DFT results

CdZn<sub>2</sub>S<sub>2</sub>Se (P3m1), Zn-site In (next to 3 S and 1 Se), 1 in 8 by MACE-MPA-0 (machine-learned potential) => substitution energy E<sub>sub</sub> 0.75 eV
ZrTiN2 (R-3m), neutral Ti vacancy, 28-atom cell, from the pure elements by DFT-PBEsol => formation energy E<sub>f</sub> 3.49 eV